La4N2Se2S [C2/m, monoclinic], (010) facet, La4N2Se2S-terminated, with La4N2Se2S beneath by r²SCAN → γ_surf 1.03 J/m²
Y2Ru4IrB4 (yttrium ruthenium iridium boride) [Fmmm, orthorhombic], (111) facet, terminated by half a layer of Ru, with Y beneath by r²SCAN → γ_surf 2.29 J/m²
Rb2TiBr6 [Fm-3m], (111) surface, ending in RbBr3 over Ti by r2SCAN+rVV10 → γ_surf 0.16 J/m²
B1 scandium arsenide, (110) facet, terminated by half a layer of ScAs, with ScAs beneath by r²SCAN → γ_surf 1.16 J/m²
CuNb13O33 (copper niobium oxide) [C2/m, monoclinic], (001) facet, terminated by half a layer of NbO, with O beneath by r²SCAN → γ_surf 1.19 J/m²
Rh2FeSn [I4/mmm], (101) surface, ending in half a plane of Fe over Rh by r²SCAN → γ_surf 1.88 J/m²
V2C (divanadium carbide) [Pnma, orthorhombic], (101) facet, V-terminated, with V and V beneath by r²SCAN → γ_surf 3.19 J/m²
AuInO2 (gold indium oxide) [R-3m, rhombohedral], (01-15) facet, terminated by half a layer of Au, with O beneath by r²SCAN → γ_surf 1.02 J/m²
CaP4 [P21/c], (100) surface, ending in half a plane of Ca over P by r²SCAN → γ_surf 0.81 J/m²
Ho3Ru2Ge3 (holmium ruthenium germanide) [Cmcm, orthorhombic], (010) facet, terminated by 2 Ho, with 2 Ge beneath by r²SCAN → γ_surf 1.07 J/m²
Ni2PtS6 (nickel platinum sulfide) [C2/m, monoclinic], (20-1) facet, terminated by 3 S, with Ni2Pt beneath by r2SCAN+rVV10 → γ_surf 0.18 J/m²
Y5Ge6 [Cmmm], (010) surface, ending in half a plane of Y over Ge by r²SCAN → γ_surf 0.79 J/m²